diamond-cubic Ge, cobalt in an interstitial position (Co_i), at the measured lattice, charge +1, spin 1, about Td symmetry, nucleus: Co with 10 Ge at 2.52 to 2.85 Å, part of the defect and with the most spin by DD-PBE0 on HSE06 geometries (remark: not checked against measurements) -> quadrupole coupling eQVzz/h of ⁵⁹Co 0.00 MHz
cubic Y2O3, complex formed by an aluminum-for-yttrium substitution and an oxygen vacancy (Al_Y–V_O), in its lowest form at each charge by HSE (remark: the supercell may bias an open shell's anisotropy; not checked against measurements) -> change in formation energy at a hydrostatic volume change of -1.5% (charge +1, Fermi level at the valence band top) -205 meV, change in formation energy at a hydrostatic volume change of +1.5% (charge +1, Fermi level at the valence band top) 185 meV, change in formation energy at -2% biaxial strain in the (001) plane in the most favourable orientation (charge +1, Fermi level at the valence band top) -300 meV, change in formation energy at +2% biaxial strain in the (001) plane in the most favourable orientation (charge +1, Fermi level at the valence band top) 258 meV, change in formation energy at -1% strain under uniaxial stress along [110] in the most favourable orientation (charge +1, Fermi level at the valence band top) -71 meV, change in formation energy at +1% strain under uniaxial stress along [110] in the most favourable orientation (charge +1, Fermi level at the valence band top) 32 meV
the reaction N2O* → NO* + N* on Ir(111) precovered with 2.9 PF3 per nm², 1.03 nm² cell by harmonic transition-state theory on RPBE//rev-vdW-DF2 (remark: the barrier may be too high, as the path starts above the reactants' lowest state; the saddle has no imaginary mode on a rigid slab; an earlier saddle may be higher) -> log10 of the backward rate constant in s⁻¹ (300 °C, per site at unit coverages) -0.9, log10 of the reaction probability per collision from the gas (300 °C, if the layer doesn't block it) -10.5
diamond (C), complex formed by a substitutional beryllium dopant and a substitutional silicon dopant (Be_C–Si_C), in its lowest form at each charge by HSE (remark: the pair may not be bound) -> relaxation volume (charge -2, Fermi level at the valence band top) 12.5 Å³, relaxation volume (charge -2, Fermi level at the conduction band bottom) 10.8 Å³, slope of the formation energy with tensile biaxial strain in the (001) plane (charge -2, Fermi level at the valence band top) -645 meV/%, slope of the formation energy with tensile strain under uniaxial stress along [110] (charge -2, Fermi level at the valence band top, minimum over orientations) -328 meV/%, slope of the formation energy with tensile strain under uniaxial stress along [110] (charge -2, Fermi level at the valence band top, maximum over orientations) -311 meV/%
a-SiO2 (free OH areal density 1.4 nm⁻²), one impact of a neutral 25 eV Xe atom, incident along the normal, on a line that passes 0.34 Å from O 0.6 Å below the top and 1.46 Å from Si 1.2 Å below the top, slab at 0 K by r²SCAN molecular dynamics (remark: the total energy wasn't well conserved; one trajectory, not a mean; a learned potential made the glass) -> kinetic energy of the atoms that stay (at the run's end, after 600 fs) 4.91 eV, gain in potential energy (at the run's end, after 600 fs) 4.17 eV, energy carried off by the damping that stands for the surrounding solid (at the run's end, after 600 fs) 17.06 eV
zinc-blende SiGe, manganese-for-silicon substitution (Mn_Si), an ordered alloy, charge -1, spin 2, about Cs symmetry, nucleus: Si with 4 Ge at 2.37 to 2.41 Å, 3.95 Å from the atom with the most spin, mean of 2 alike by HSE (remark: may be spin-contaminated; the isotropic part lacks core polarization) -> principal ²⁹Si hyperfine value (smallest in size) -4.51 MHz, principal ²⁹Si hyperfine value (middle in size) -4.68 MHz, principal ²⁹Si hyperfine value (largest in size) -5.76 MHz
bare (111)-oriented copper surface, surface Cu atom (bonded to 9 Cu, and to P of the adsorbate; 0.3 Å above the adsorbate-free surface's top heavy atom) beside intact adsorbed P(NMe2)3, coverage 1.14 per nm² by r²SCAN ΔSCF on r²SCAN+rVV10 geometries (remark: its lab check passed, but had no case like this) -> core-level Cu 2p3/2 binding energy (from the Fermi level, calibrated to one measured line) 932.97 eV, core-level Cu 2p3/2 binding-energy shift (relative to the substrate's own line) 0.17 eV, initial-state part of the Cu 2p3/2 shift (relative to the substrate's own line) 0.32 eV, final-state (screening) part of the Cu 2p3/2 shift (relative to the substrate's own line) -0.15 eV
a shorted capacitor of tetragonal (P4mm) PbTiO3 (001) between Ru-ended RuAl(001) electrodes, 16 cation planes thick, ending in TiO2 below and PbO above, CsCl-type RuAl strained to fit the film, abrupt single-domain model, at the top electrode by spin-polarized r²SCAN+rVV10 on geometries relaxed without spin (remark: the same calculation in r2SCAN+rVV10 missed its lab check; the electrode is strained by up to 8.0%; carriers spilled into the film in r2SCAN+rVV10, so barriers and fields reflect a pinned band edge, not the interface; includes any change in the interface's bonding) -> change in the electron barrier on polarization switching (pointing away from the electrode minus toward it) -0.20 eV
InN (P63mc) with Ge on 2.78% of the In sites (8.9×10²⁰ cm⁻³), periodic array of neutral dopants, at the undoped r2SCAN lattice by r²SCAN (remark: the same calculation in HSE06 missed its lab check) -> change from spin-orbit coupling in the optical effective mass (undoped host with as many electrons in rigid bands) 0.0 %
hydroxylated α-Al2O3(1-102) (4.1 terminal OH/nm², 4.1 bridging OH/nm²), O atom (bonded to C, and to Al of the surface) of intact adsorbed acetylacetone (enol), coverage 0.82 per nm² by HSE06 ΔSCF on r²SCAN+rVV10 geometries (remark: at best metastable, as a reacted form is lower) -> core-level O 1s binding energy (from the vacuum level of the adsorbate-free surface, calibrated to one measured line) 537.22 eV, core-level O 1s binding-energy shift (relative to the substrate's own line) 1.46 eV
fluorinated m-HfO2(-111) at a coverage of 18.3 F atoms nm⁻², C atom (bonded to 2 H, C and Zn; C-C 1.53 Å, C-Zn 1.92 Å) of intact adsorbed ZnEt2, coverage 0.76 per nm² by PBEsol ΔSCF on r²SCAN+rVV10 geometries (remark: not checked against measurements; the surface is metastable, as it has a lower form; a bond of the surface opens) -> core-level C 1s binding-energy shift (relative to C bonded to 2 H, C and Zn in gaseous ZnEt2) -0.42 eV
monoclinic ZrO2 (space group P21/c), N on O's site next to Ta on Zr's site, charge -1, spin 1/2, on the O site with 4 Zr at a mean 2.21 Å, about C1 symmetry, nucleus: Zr with 7 O at 2.05 to 2.29 Å, 3.48 Å from the atom with the most spin by DD-PBE0 on HSE06 geometries -> net spin on the atom (in its Voronoi cell) 0.009 electrons
freestanding HfO2 membrane with (-111) faces and 6 cation layers, derived from the monoclinic P21/c polymorph, with 2 H2O taken up on each face, doped with 2 Al for Hf and 1 O vacancy per 44 Å² cell, dopants in the outermost cation layer by r²SCAN+rVV10 (remark: this method missed its lab check; includes a lasting rearrangement of the host) -> segregation energy from the film's middle (negative if favorable) -1.175 eV per Al
AlP (F-43m) with S on 6.25% of the P sites (1.5×10²¹ cm⁻³), periodic array of neutral dopants, at the undoped r2SCAN lattice, no spin-orbit coupling by LAK on r²SCAN geometries (remark: not checked against measurements) -> shift of the valence band edge on doping (aligned at the host's cores) -0.112 eV, spectral weight kept by the valence band edge 95 %, share of the valence band edge on S 1.6 %, shift of the conduction band edge on doping (aligned at the host's cores) -0.062 eV, spectral weight kept by the conduction band edge 99 %, share of the conduction band edge on S 3.7 %
Ni2Al3 (space group P-3m1), B trapped at a vacancy of Ni, B next to 8 Al and 3 Ni by r²SCAN -> vibrational energy ħω of B in the fixed host (lowest of three modes) 35 meV, vibrational energy ħω of B in the fixed host (middle of three modes) 35 meV, vibrational energy ħω of B in the fixed host (highest of three modes) 37 meV
Ti(NMe2)4 adsorbed on GaN(0001), with OH on three in four of the top Ga atoms and H2O on the rest, coverage 0.95 per nm², intact by r²SCAN+rVV10 (remark: the slab has an unscreened polarization field; the surface is metastable, as it has a lower form; at best metastable, as a reacted form is lower in r2SCAN+rVV10) -> net Bader charge on the adsorbate 0.04 e, vacuum level shift on adsorption -0.23 eV
gas-phase dissociative electron attachment e⁻ + LaCl2(NEt2) → LaCl2 + NEt2⁻ by CCSD(T)//ωB97X-D3(BJ) (remark: not checked against measurements) -> thermochemical threshold energy at 0 K 3.11 eV
monoclinic (P21/c) Hf0.5Zr0.5O2 with Mg on 3.12% of the cation sites and compensating vacancies on 1.56% of the O sites, clamped to the polar phase's (001) plane at +3% biaxial strain, in its own lowest orientation, one quasi-random Zr16Hf15MgO63 cell by r²SCAN+rVV10 -> mean in-plane stress (positive if tensile) 3.8 GPa
atomic O adsorbed on Mo(321) precovered with 2.4 (Cp) per nm², 1.67 nm² cell by r²SCAN+rVV10//rev-vdW-DF2 (remark: the same calculation in rev-vdW-DF2 missed its lab check on clean surfaces; the layer has a lower arrangement that the search missed) -> formation energy (against H2O(g) and H2(g)) -1.83 eV
the transition state for diffusion of B into the Si-terminated NiSi2(111) surface, 2.0 B atoms/nm², between its most stable site up to 2.58 Å deep and that 2.58 to 5.16 Å deep by rev-vdW-DF2 (remark: the saddle leads to a state with a displaced host atom) -> vibrational frequency of B in the fixed host (lower of two modes across the path) 445 cm⁻¹, vibrational frequency of B in the fixed host (higher of two modes across the path) 686 cm⁻¹
CH3OH adsorbed on Rh(211) precovered with 5.6 Cl per nm², 1.07 nm² cell by RPBE//rev-vdW-DF2 (remark: the same calculation in rev-vdW-DF2 missed its lab check on clean surfaces) -> adsorption energy (negative if bound) 0.04 eV, change in adsorption energy from the clean surface (positive if weaker) 0.24 eV
second saddle point on the path by which F⁻ cleaves the Mo–O bond of the MoO3 model compound MoO2(OH)-OMoO2OH in water, 4 further explicit waters, etchant at 1 mol/L, a path on which the metal first binds the new group; at this point: Mo-O breaks and H transfer by B3LYP-D4/C-PCM -> Mo-O distance (bond to the leaving group) 2.695 Å, magnitude of the imaginary frequency 659 cm-1
amorphous In-Zn-O with In:Zn = 1:2, O atom (neighbours Zn at 1.99 Å (which has 4 O), In at 2.09 Å (6 O), In at 2.11 Å (5 O), In at 2.43 Å (6 O)), defect-free, quenched sample 7 by r²SCAN (remark: not checked against measurements; a learned potential made the glass) -> initial-state O 1s binding-energy shift (relative to its element's mean in the defect-free film) -0.23 eV
reaction SiH3N(CH3)2* → N(CH3)2* + SiH3* on Ni-terminated δ-Ni2Si(100) (axes b < a < c) precovered with 3.8 N(CH3)2 per nm², 1.05 nm² cell by optB88-vdW//rev-vdW-DF2 (remark: the same calculation in rev-vdW-DF2 missed its lab check on clean surfaces' barriers; the barrier may be too high, as the path starts above the reactants' lowest state; the layer rearranges into a higher form than its reference, and a lower one may exist) -> energy of the transition state relative to the gas-phase reactant 0.63 eV, energy of the transition state less that on the clean surface, both relative to the gas 1.90 eV
tetragonal (P42/nmc) Hf0.5Zr0.5O2 with Y on 3.12% of the cation sites and F on 1.56% of the anion sites, stress-free, one quasi-random Zr16Hf15YO63F cell by LDA (remark: not checked against measurements) -> shortest edge of the pseudocubic cell 5.027 Å, middle edge of the pseudocubic cell 5.029 Å, longest edge of the pseudocubic cell 5.113 Å
ZnTe (F-43m) at 6.25% Sb occupancy of the Te site (1.1×10²¹ Sb atoms per cm³), periodic array of neutral dopants, at the undoped r2SCAN+rVV10 lattice, no spin-orbit coupling by HSE06 on r²SCAN geometries (remark: not checked against measurements; the mass is rough, as the band is strongly mixed) -> band velocity relative to the undoped band's (corrected for the array's band folding, at the Fermi surface) 1.04
non-crystalline InGaZnO4 formed by cooling at 270 kelvin per picosecond, Zn atom (bonded to 4 O; 3.52 Å from the defect) at an O vacancy with one H 4.6 Å away (charge +1; as H on metal; the missing O was bonded to 1 In and 3 Zn; the metals nearest to the vacant site are Zn at 1.9 Å, Zn at 2.3 Å, In at 2.6 Å, Zn at 2.9 Å and Ga at 3.2 Å) by r²SCAN (remark: not checked against measurements; a learned potential made the glass; includes a lasting rearrangement of the glass; without the cell's charged background, about 0.2 eV higher per unit of positive charge; with the core hole its sign may differ) -> initial-state Zn 1s binding-energy shift (relative to its element's mean in the defect-free film) -0.42 eV, initial-state Zn 1s binding-energy shift (relative to the same atom without the defect) -0.16 eV
single Au atom adsorbed at the B step edge (triangular microfacet) of Os(0001) by transition-state theory on RPBE with r²SCAN+rVV10's prefactor (remark: the same calculation in r2SCAN+rVV10 missed its lab check on barriers) -> rate per path of hopping on the terrace (25 °C) 1.2e+10 s⁻¹, rate per path of hopping on the terrace (100 °C) 3e+10 s⁻¹
reaction ScCp3* → Sc(cyclo[CCHCHCHCH])Cp2* + H* on Al/Sc-terminated Al3Sc(111) precovered with 2.5 (Cp) per nm², 2.03 nm² cell by harmonic transition-state theory on RPBE//rev-vdW-DF2 (remark: the surface itself rearranges; an adsorbed state may be short-lived; only an estimate, as no saddle converged; may be too fast, as any rise to the separated fragments isn't counted; the reactant is unbound in this method, so this means little) -> log10 of the forward rate constant in s⁻¹ (200 °C) 2.7, log10 of the forward rate constant in s⁻¹ (300 °C) 4.6, log10 of the forward rate constant in s⁻¹ (400 °C) 5.9
I loss from adsorbed CH3CH2I to give C2H5* and I* on Ru(0001) after preadsorption of 1.9 C5H5 per nm², 1.59 nm² cell by rev-vdW-DF2 (remark: this method missed its lab check on clean surfaces' barriers; the clean surface's cell may differ in width; further bonds break past the saddle) -> energy of the transition state less that on the clean surface, both relative to the gas 0.17 eV
LaSi2 (space group I41/amd), La on Si's site paired with one Si vacancy by r²SCAN (remark: not checked against measurements; uses lower magnetic states in which it wasn't relaxed) -> migration volume (in the basal plane) 16.5 Å³, Vineyard attempt frequency (in the basal plane) 6.8 THz, magnitude of the saddle's imaginary frequency (in the basal plane) 1.4 THz
aqueous oxidation of the Si-Si bond of Si(AsH2)(SiH3)(OH)-SiH3 (a cluster model of silicon with arsenic) by H2O2, 3 further explicit waters, etchant at 1 mol/L, multistep oxidation by ωB97M-V/C-PCM//B3LYP-D4 (remark: this method missed its lab check) -> Gibbs energy barrier at 25 °C (largest rise from the reactants or any minimum reached first) 90.9 kJ/mol, log10 of the Eyring rate per bond in s⁻¹ (25 °C, 1 mol/L of etchant) -3.1